## cubic Mg6Si2NF (space group No. 225)
PBEsol results
volume: 15.5 Å³/atom

## monoclinic Ni7AuAl4 (space group No. 6)
PBEsol results
density of states within about 0.4 eV of the Fermi level: 0.549 states/eV per atom

## trigonal Ti3Re8Al (space group No. 156), (0001) in-plane biaxial strain of +3%, no out-of-plane cell relaxation
PET-OMat-S (machine-learned potential) results
energy relative to the unstrained cell: 46.66 meV/atom
mean in-plane stress, positive in tension: 14.19 GPa

## tetragonal Ca2CuAgCoO2S2 (space group No. 119)
OFR2 results
magnetic moment: 0.15 μB/atom

## trigonal In3Al3P2As4 (space group No. 156), biaxial ε_∥ = +1.5%, (0001) plane
SevenNet-l3i5 (machine-learned potential) results
volume: 26.0 Å³/atom

## trigonal Co9CuSn2 (space group No. 164)
PBEsol results
density of states within about 0.4 eV of the Fermi level: 1.284 states/eV per atom
spin polarisation near the Fermi level: -67.14 %
largest spin moment on one atom: 1.783 μB

## trigonal Y2Pt4MgGa (space group No. 164)
r2SCAN results
volume: 19.0 Å³/atom

## monoclinic Co5Pd2Ni5 (space group No. 12), (010) in-plane biaxial strain of -3%, no out-of-plane cell relaxation
r2SCAN results
magnetic moment: 1.12 μB/atom

## monoclinic Zn2HgP6F6 (space group No. 12)
rVV10 results
shear modulus (Hill average): 23.90 GPa
Young's modulus (Hill average): 61.39 GPa
Poisson's ratio (Hill average): 0.284

## rhombohedral LaScAl2O6 (space group No. 155)
r2SCAN0 results
calculated band gap: 6.72 eV

## hexagonal U2Ni3Al (space group No. 194), +0.8% [11-20] uniaxial strain
PBEsol results
density of states within about 0.4 eV of the Fermi level: 1.790 states/eV per atom
spin polarisation near the Fermi level: 18.53 %
largest spin moment on one atom: 0.844 μB
energy relative to the unstrained cell: 0.440 meV/atom
uniaxial stress, positive in tension: 1.073 GPa

## Cu7Sn3 (space group C2/m)
MACE-MPA-0 (machine-learned potential) results
formation energy: 0.07 eV/atom

## HfFe2 (space group Fd-3m), spins tetrahedral
r2SCAN results
magnetic moment: 0.00 μB/atom
experiment: HfFe2 (MgCu2 type, Fd-3m): saturation moment per atom = 0.973 μB

## chalcopyrite cadmium tin arsenide
MACE-MPA-0 (machine-learned potential) results
volume: 29.4 Å³/atom

## tetragonal Mn4VFeTi2N2 (space group No. 139)
PET-OMat-S (machine-learned potential) results
volume: 11.0 Å³/atom

## orthorhombic LaY2RhPd2Ge3 (space group No. 38)
mBEEF results
density of states within about 0.2 eV of the Fermi level: 0.433 states/eV per atom

## Sn5SSe5Te4 (space group P3m1), +2% biaxial strain in the (0001) plane, other dimensions held
HSE06+D3(BJ) results
density of states within about 0.4 eV of the Fermi level: 0.124 states/eV per atom

## tetragonal Sc2PdCu2 (space group No. 139)
HISS results
calculated band gap: 0.00 eV

## trigonal Sc2CI2 (space group No. 164), biaxial ε_∥ = -1%, (0001) plane
HSE06+D3 results
volume: 22.9 Å³/atom

## monoclinic PbGe3Si14C2 (space group No. 6), biaxial ε_∥ = +2%, (100) plane
PET-MAD-S 1.6 (machine-learned potential) results
volume: 20.1 Å³/atom

## tetragonal SrNi2Si2 (space group No. 139)
LDA results
remark: doubtful: it includes the strain energy of another functional's geometry
formation energy: -0.62 eV/atom

## monoclinic cerium vanadate (space group No. 15), lattice parameters set to CeNbO4 values
PBEsol results
mean distance to the nearest neighbour: 1.853 Å
mean distance from the V site to its 4 nearest neighbours: 1.745 Å

## orthorhombic Zr4N4AtI3 (space group No. 25)
r2SCAN+D3(BJ) results
energy relative to the Fmm2 order: 0.165 meV/atom

## tetragonal NdScOS2 (space group No. 129)
HSE06 results
calculated band gap: 0.00 eV

## orthorhombic Zr4TiRuN6 (space group No. 38)
r2SCAN results
volume: 11.6 Å³/atom

## CdZnO2 (space group P3m1), +1% uniaxial strain along [1-100]
r2SCAN results
energy relative to the unstrained cell: 0.310 meV/atom
uniaxial stress, positive in tension: 0.754 GPa

## tetragonal yttrium niobate (space group No. 141)
r2SCAN results
elastic Debye temperature: 425.1 K

## Ce2AgAuSn2 (space group P3m1), on the lattice of Ce2AgAuGe2
PBEsol+SOC results
magnetic moment: 0.26 μB/atom

## orthorhombic CSe (space group No. 62), 1 GPa
HSE06+D3 results
remark: doubtful: two programs disagree under rev-vdW-DF2
lattice constant a: 7.983 Å
lattice constant c: 4.098 Å

## YFeCd5 (space group P4/mmm)
PBEsol results
remark: not the ground state
density: 7.821 g/cm³
mean distance to the nearest neighbour: 2.828 Å
lattice constant a: 4.621 Å
lattice constant c: 7.029 Å
mean distance from the Cd site to its first shell of neighbours: 3.094 Å

## tetragonal LaNi2S4 (space group No. 88), without spin polarization
r2SCAN results
remark: doubtful: the cells may differ in a second way, such as a distortion that only some of them made, so their differences needn't come from the stated change
energy relative to the ferromagnetic start: 69.00 meV per Ni atom

## Sc3InO (space group Pm-3m)
MACE-MPA-0 (machine-learned potential) results
formation energy: -1.54 eV/atom